Computed values

Task: estimate the RPBE on r2SCAN geometries result for dissolved Ga in Al3Sc (Pm-3m) (rich limits set by the pure elements or spontaneous vacancies, ignoring other compounds) (remark: the same calculation in r2SCAN missed its lab check).
Answer: equilibrium E_a for Al-vacancy-assisted diffusion from the ground-state site, Al-rich 2.23 eV and equilibrium activation energy for diffusion by the Al vacancy mechanism, relative to its most stable site (Sc-rich limit) 1.65 eV

Task: estimate the RPBE on r2SCAN geometries result for dissolved Mg in TiAl3 (I4/mmm) (rich limits set by the pure elements or spontaneous vacancies, ignoring other compounds) (remark: the same calculation in r2SCAN missed its lab check; this route is in doubt).
Answer: equilibrium activation energy for diffusion by the Al vacancy mechanism, relative to its most stable site (Ti-rich limit) 2.57 eV and equilibrium E_a for Al-vacancy-assisted diffusion from the ground-state site, Al-rich 3.62 eV

Task: estimate the PBEsol on r2SCAN geometries result for Mn in solid solution in Cu-Al compound CuAl2 (I4/mcm, #140) (rich limits from the elemental reference phases or the onset of spontaneous vacancy formation, neglecting secondary compound phases) (remark: the same calculation in r2SCAN missed its lab check; this route is in doubt).
Answer: equilibrium activation energy for diffusion by the Al vacancy mechanism, relative to its most stable site (Cu-rich limit) 1.98 eV and equilibrium E_a for Al-vacancy-assisted diffusion from the ground-state site, Al-rich 3.02 eV